## MnCoPtGa intermetallic [F-43m]
PBEsol results
bulk elastic modulus: 206 GPa

## BiNO<sub>4</sub> [Aem2]
MACE-MPA-0+D3(BJ) (machine-learned potential) results
bulk elastic modulus: 37 GPa